According to DFT-r2SCAN, Zr3Mn2In3 (P-62m) has a resistivity times mean free path along worst axis of 35.5 ×10⁻¹⁶ Ω m² and a spin polarisation of current of 44 %. According to DFT-r2SCAN, NiCa₂As₂ (No. 12) has a resistivity times mean free path along worst axis of 123 ×10⁻¹⁶ Ω m². According to r2SCAN+rVV10, Sr₃Sb (No. 62) has a resistivity times mean free path along worst axis of 275 ×10⁻¹⁶ Ω m² and a spin polarisation of current of 99 %. At the DFT-r2SCAN level, InZr₄C₂P (No. 187) shows a resistivity times mean free path along worst axis of 102 ×10⁻¹⁶ Ω m². According to DFT-r2SCAN, GaNi₅P (No. 123) has a resistivity times mean free path along worst axis of 37.3 ×10⁻¹⁶ Ω m². According to DFT-r2SCAN, Ga₄Ir₂Co (No. 166) has a resistivity times mean free path along worst axis of 23.5 ×10⁻¹⁶ Ω m² and a spin polarisation of current of -1 %. According to DFT-r2SCAN, Sc2Rh5SnGe2 (P4/mbm) has a resistivity times mean free path along worst axis of 59.6 ×10⁻¹⁶ Ω m². According to DFT-r2SCAN, In₃Rh₂NiMg₃ (No. 189) has a resistivity times mean free path along worst axis of 18.4 ×10⁻¹⁶ Ω m². At the DFT-r2SCAN level, AuCuPtSc (No. 119) shows a resistivity times mean free path along worst axis of 18.9 ×10⁻¹⁶ Ω m². At the DFT-r2SCAN level, InZnIr₂Co₂Ti₂ (No. 115) shows a resistivity times mean free path along worst axis of 18.4 ×10⁻¹⁶ Ω m². At the DFT-r2SCAN level, Ni₁₂MnHf₃ (No. 123) shows a resistivity times mean free path along worst axis of 68.5 ×10⁻¹⁶ Ω m² and a spin polarisation of current of 9 %. At the DFT-r2SCAN level, PtRh₉V₂ (No. 123) shows a resistivity times mean free path along worst axis of 13.2 ×10⁻¹⁶ Ω m². According to DFT-r2SCAN, Sr₂Pd₆GeBi (No. 12) has a resistivity times mean free path along worst axis of 43.0 ×10⁻¹⁶ Ω m². According to DFT-r2SCAN, AuCuCaSr (No. 38) has a resistivity times mean free path along worst axis of 22.8 ×10⁻¹⁶ Ω m². At the DFT-r2SCAN level, Hf2ZrAs (Cmcm) shows a resistivity times mean free path along worst axis of 40.1 ×10⁻¹⁶ Ω m². According to DFT-r2SCAN, Mg4PtAu2 (R-3m) has a resistivity times mean free path along worst axis of 19.3 ×10⁻¹⁶ Ω m². According to DFT-r2SCAN, Nb₅TiC₆ (No. 12) has a resistivity times mean free path along worst axis of 10.3 ×10⁻¹⁶ Ω m². At the DFT-r2SCAN level, Au₂PtMg (No. 123) shows a resistivity times mean free path along worst axis of 29.6 ×10⁻¹⁶ Ω m². At the DFT-r2SCAN level, Sc4GeC2 (Cmcm) shows a resistivity times mean free path along worst axis of 77.9 ×10⁻¹⁶ Ω m² and a spin polarisation of current of 10 %. At the DFT-r2SCAN level, In₆MgSc (No. 123) shows a resistivity times mean free path along worst axis of 10.8 ×10⁻¹⁶ Ω m². At the DFT-r2SCAN level, HfZrTiNi4As4 (Pm) shows a resistivity times mean free path along worst axis of 128 ×10⁻¹⁶ Ω m². According to DFT-r2SCAN, GaNi₇B₂ (No. 139) has a resistivity times mean free path along worst axis of 19.4 ×10⁻¹⁶ Ω m² and a spin polarisation of current of -5 %. At the DFT-r2SCAN level, Ru₃Sc₄Ge (No. 166) shows a resistivity times mean free path along worst axis of 18.0 ×10⁻¹⁶ Ω m². According to r2SCAN+rVV10, HfZrBiSb (P-6m2) has a resistivity times mean free path along worst axis of 55.1 ×10⁻¹⁶ Ω m².